Calculated properties

We ran r2SCAN on ZnIrAsO₆ (#163) and found that its states at the Fermi level is 0.091 per eV per atom.
When Sc5Pd2In4 (Pbam) is calculated with r2SCAN, the field gradient Vzz (Pd) is 9.74 ×10²¹ V/m², the field gradient's asymmetry (Pd) is 0.30, the quadrupole coupling size (Pd) is 155 MHz and the highest NQR line (Pd) is 45.8 MHz.